DFT results

compound, system, functional, remark, result
amorphous In-Zn oxide (In:Zn = 1:5), "O atom (bonded to 4 Zn; 3.55 Å from the defect) at an O vacancy (charge +2; the missing O was bonded to 1 In and 3 Zn; nearest metals Zn at 2.4 Å, Zn at 2.5 Å, Zn at 2.7 Å, Zn at 3.1 Å and In at 3.1 Å)", DFT-r2SCAN, such values missed their lab check; a learned potential made the glass; includes a lasting rearrangement of the glass, oxygen-17 quadrupolar coupling C_Q 1.66 MHz; quadrupolar asymmetry 0.38
"indium gallium oxide (amorphous, 1 In per 5 Ga)", "O atom (bonded to 3 Ga; 2.49 Å from the defect) at an O vacancy holding one H (charge +1; as H on metal; the missing O was bonded to 1 In and 2 Ga; nearest metals Ga at 1.7 Å, In at 2.2 Å, Ga at 2.8 Å, Ga at 3.0 Å and Ga at 3.3 Å)", HSE06 on r2SCAN geometries, such values missed their lab check; a learned potential made the glass; includes a lasting rearrangement of the glass, oxygen-17 quadrupolar coupling C_Q 6.31 MHz
"indium gallium oxide (amorphous, 3 In per 1 Ga)", "O atom (bonded to 2 In and 1 Ga; 3.49 Å from the defect) at an O vacancy (charge +2; the missing O was bonded to 3 In; nearest metals In at 2.2 Å, In at 2.3 Å, In at 2.4 Å, Ga at 3.6 Å and Ga at 3.8 Å)", LAK on r2SCAN geometries, such values missed their lab check; a learned potential made the glass; includes a lasting rearrangement of the glass, oxygen-17 quadrupolar coupling C_Q 3.78 MHz
a-In–Ga–Zn–O with cation ratio In:Ga:Zn = 5:1:6, "O atom (bonded to 2 In and 1 Zn; 3.85 Å from the defect) at an O vacancy holding one H (charge -1; as H on metal; the missing O was bonded to 3 In and 1 Zn; nearest metals Zn at 1.7 Å, In at 1.9 Å, In at 2.7 Å, Zn at 3.1 Å and In at 3.2 Å)", DFT-r2SCAN, "such values missed their lab check; a learned potential made the glass; metals trap two of the electrons, and in HSE06 such forms are almost never as stable as charge +1", oxygen-17 quadrupolar coupling C_Q 4.53 MHz; quadrupolar asymmetry 0.13
a-In–Ga–Zn–O with cation ratio In:Ga:Zn = 3:2:1, "O atom (bonded to 1 In, 1 Ga and 1 Zn; 3.59 Å from the defect) at an O vacancy (charge 0; the missing O was bonded to 1 Ga and 3 Zn; nearest metals Zn at 1.6 Å, Ga at 1.7 Å, Zn at 2.3 Å, Zn at 2.5 Å and In at 3.2 Å)", HSE06 on r2SCAN geometries, such values missed their lab check; a learned potential made the glass, oxygen-17 quadrupolar coupling C_Q 5.63 MHz
amorphous In-Ga-Zn oxide (In:Ga:Zn = 1:4:1), "O atom (bonded to 3 Ga; 2.42 Å from the defect) at interstitial H (charge -1; as a hydroxyl; nearest metals Ga at 2.4 Å, In at 2.4 Å, Ga at 2.5 Å, Zn at 2.6 Å and Ga at 2.7 Å)", LAK on r2SCAN geometries, "such values missed their lab check; a learned potential made the glass; metals trap two of the electrons, and in HSE06 such forms are almost never as stable as charge +1", oxygen-17 quadrupolar coupling C_Q 4.88 MHz
amorphous Ga-Zn oxide (Ga:Zn = 5:1), "O atom (bonded to 3 Ga at 1.82 to 1.93 Å), defect-free, quenched sample 8", HSE06 on r2SCAN geometries, such values missed their lab check; a learned potential made the glass, oxygen-17 quadrupolar coupling C_Q 5.75 MHz
"indium zinc oxide (amorphous, 5 In per 1 Zn)", "O atom (bonded to 3 In and 1 Zn; 3.18 Å from the defect) at an O vacancy holding two H (charge 0; as two H on metals; the missing O was bonded to 3 In; nearest metals In at 1.8 Å, In at 2.3 Å, In at 2.4 Å, In at 3.1 Å and In at 3.3 Å)", DFT-r2SCAN, such values missed their lab check; a learned potential made the glass, oxygen-17 quadrupolar coupling C_Q 2.21 MHz; quadrupolar asymmetry 0.79
a-In–Ga–Zn–O with cation ratio In:Ga:Zn = 2:1:3, "O atom (bonded to 3 In and 1 Zn at 1.91 to 2.22 Å), no defects, quench #4", DFT-r2SCAN, such values missed their lab check; a learned potential made the glass, oxygen-17 quadrupolar coupling C_Q 1.89 MHz; quadrupolar asymmetry 0.42
low-density a-InGaZnO4 (ρ = 5.24 g/cm³), "O atom (bonded to 2 In and 1 Zn; 2.77 Å from the defect) at an O vacancy with one H 2.4 Å away (charge -1; as H on metal; the missing O was bonded to 1 Ga and 2 Zn; the metals nearest to the vacant site are Zn at 1.5 Å, Ga at 1.6 Å, Zn at 1.6 Å, Zn at 3.5 Å and Ga at 3.6 Å)", HSE06 on r2SCAN geometries, "such values missed their lab check; a learned potential made the glass; metals trap two of the electrons, and in HSE06 such forms are almost never as stable as charge +1", oxygen-17 quadrupolar coupling C_Q 4.73 MHz
a-In–Ga–Zn–O with cation ratio In:Ga:Zn = 2:1:1, "O atom (bonded to 2 In and 1 Ga; 2.74 Å from the defect) at an O vacancy with one H 3.1 Å away (charge -1; as H on metal; the missing O was bonded to 1 Ga and 2 Zn; the metals nearest to the vacant site are Zn at 1.6 Å, Ga at 1.6 Å, Zn at 2.2 Å, Zn at 2.6 Å and In at 3.3 Å)", LAK on r2SCAN geometries, "such values missed their lab check; a learned potential made the glass; the structure isn't a minimum in HSE06; it may ionize in a larger cell; metals trap two of the electrons, and in HSE06 such forms are almost never as stable as charge +1", oxygen-17 quadrupolar coupling C_Q 5.76 MHz
"indium gallium oxide (amorphous, 1 In per 1 Ga)", "O atom (bonded to 1 In and 2 Ga at 1.83 to 2.31 Å), no defects, quench #8", HSE06 on r2SCAN geometries, such values missed their lab check; a learned potential made the glass, oxygen-17 quadrupolar coupling C_Q 4.23 MHz
a-In–Ga–Zn–O with cation ratio In:Ga:Zn = 1:2:1, "O atom (bonded to 2 Ga and 2 Zn at 1.84 to 2.18 Å), no defects, quench #8", HSE06 on r2SCAN geometries, "such values missed their lab check; a learned potential made the glass; the sign means little, as η is near 1", oxygen-17 quadrupolar coupling C_Q -2.24 MHz
a-In–Ga–Zn–O with cation ratio In:Ga:Zn = 5:1:3, "O atom (bonded to 3 In; 2.68 Å from the defect) at an O vacancy (charge +2; the missing O was bonded to 2 In and 2 Zn; nearest metals In at 2.1 Å, Zn at 2.4 Å, In at 2.6 Å, Zn at 2.8 Å and Zn at 2.8 Å)", LAK on r2SCAN geometries, such values missed their lab check; a learned potential made the glass; includes a lasting rearrangement of the glass, oxygen-17 quadrupolar coupling C_Q 4.43 MHz
amorphous Ga2O3 (a-Ga2O3), "O atom (bonded to 3 Ga; 3.68 Å from the defect) at interstitial H (charge -1; as a hydroxyl; nearest metals Ga at 2.5 Å, Ga at 2.6 Å, Ga at 2.9 Å, Ga at 3.2 Å and Ga at 3.2 Å)", HSE06 on r2SCAN geometries, such values missed their lab check; a learned potential made the glass; it may ionize in a larger cell; metals trap two of the electrons, oxygen-17 quadrupolar coupling C_Q 6.51 MHz
"indium gallium oxide (amorphous, 2 In per 1 Ga)", "O atom (bonded to 3 In at 2.12 to 2.15 Å), no defects, quench #5", HSE06 on r2SCAN geometries, such values missed their lab check; a learned potential made the glass, oxygen-17 quadrupolar coupling C_Q 5.03 MHz